Computed values

When a phosphorus atom occupying a sulfur lattice site in ScInS₃ (space group I4₁/amd) is calculated with DFT (r2SCAN), the FWHM of the defect emission band at 300 K is 0.38 eV and the defect Huang-Rhys factor S is 16.6.